{"formula": "diamond cubic Si", "sg": "Fd-3m", "case": "Zn on Si's site next to interstitial F, charge +1, spin 1, about Cs symmetry, nucleus: Si with 3 Si at 2.32 to 2.34 Å and 1 Zn at 2.44 Å, with the most spin", "xc": "hybrid DFT (HSE06)", "remark": "the ground state is unsure; not fully relaxed; sensitive to the k-mesh", "Voronoi spin population of the atom [electrons]": 0.264, "s-orbital spin population in the atom's PAW sphere [electrons]": 0.007, "atomic p spin population ρ_p (PAW sphere) [electrons]": 0.110, "integrated d spin density inside the atomic PAW sphere [electrons]": 0.004}